{"formula": "Pr3Si2O7Cl3", "sg": "P21, monoclinic", "xc": "DFT (r2SCAN)", "position of the strongest infrared absorption band [cm^-1]": 925, "absolute infrared intensity of the most intense band [km/mol]": 982, "infrared intensity sum [km/mol]": 10031, "highest polar LO phonon frequency [cm^-1]": 1087}
{"formula": "PbCl2-type ThS2", "sg": "Pnma", "case": "electrons", "xc": "HSE06 + spin-orbit coupling", "thermoelectric power (TEP) at 600 K with doping of 1e+18 per cubic centimetre [uV/K]": -526, "thermoelectric power (TEP) at 600 K with doping of 1e+19 per cubic centimetre [uV/K]": -330, "thermoelectric power (TEP) at 600 K with doping of 1e+20 per cubic centimetre [uV/K]": -147}